Computed values

We ran HSE06 on r²SCAN geometries on InGaZnO4 (R3m) with Se on 11.1% of the Ga sites (1.4×10²¹ cm⁻³) (crystal with Ga and Zn in separate layers, periodic array of neutral dopants, at the undoped r2SCAN lattice, site symmetry m, no spin-orbit coupling) (remark: not checked against measurements; another form is close in energy, and other methods may prefer it) and found that its calculated centroid of the majority-spin Se p-derived in-gap level, measured from the valence band maximum is 1.13 eV, its calculated lower band edge of the majority-spin Se p defect band within the gap, above E_V is 1.12 eV, its calculated upper edge of the majority-spin selenium p level in the band gap above the valence-band maximum is 1.14 eV, its occupied fraction of the majority-spin Se p-derived defect level in the energy gap is 100 % and its Se-projected weight of the majority-spin Se p level within the bandgap is 44 %.